DFT results

Within r²SCAN+rVV10, the etch step (*N)3SiF + CH3F(g) → (*N)2SiF2 + *N(CH3) (CH3F breaking the Si-N back bond) on amorphous Si3N4 with 4.3 F and 4.3 NH per nm² (at the Si that starts bonded to F at 1.58, N at 1.73, N at 1.77 and N at 1.80 Å, whose 1.80 Å bond breaks, 1.16 nm² cell) (remark: its edge-sharing tetrahedra may be unusually reactive; one patch of a glass that a learned potential made; one site of one small amorphous model; the surface is metastable, as it has a lower form) is found to have a new Si-F bond length in the product of 1.58 angstrom and a new N-C bond length in the product of 1.48 angstrom.